clean Cu(111) vs. amorphous SiO₂ with 4.1 OH/nm², initial uptake of methoxo(methyl)bis(methylcyclopentadienyl)hafnium after the inhibitor acetic acid (100 Pa; a layer with a one-molecule gap in each cell wherever it stays), precursor pressure at the surface 10 Pa by transition-state theory on rev-vdW-DF2//r²SCAN+rVV10 (no better than guessing on published processes) (remark: this method missed its lab check on sticking probabilities; first steps on ideal surfaces, not a film's selectivity; one patch of a glass that a learned potential made; the reference surface relaxed to a lower form; the slab has a lower form; this approach missed its lab check on selectivity; uptake on Cu(111) is rough) → log10 of the uptake rate on Cu(111) over that on SiO2 (150 °C) -11.0